SnCl4 adsorbed on bare Si(100), with buckled dimers (p(2×2)) (coverage 0.85 per nm², reacted: split into SnCl2 (on Si) and 2 × Cl (on Si), 2 Sn-Cl bonds opened) was studied in rev-vdW-DF2//r2SCAN+rVV10 (remark: the same calculation in r2SCAN+rVV10 missed its lab check; other products may be lower), where its adsorption energy of the reacted state relative to the gas-phase molecule (negative if exothermic) equals -5.17 eV. NH on hydroxylated α-cristobalite SiO₂(101) with 4.9 Q3 silanols per nm² (coverage 0.61 per nm², reacted: NH2 (with H from the surface, on O)) was studied in r2SCAN+rVV10 (remark: this method missed its lab check; other products may be lower), where its adsorption energy of the reacted state relative to the gas-phase molecule (negative if exothermic) equals -1.95 eV.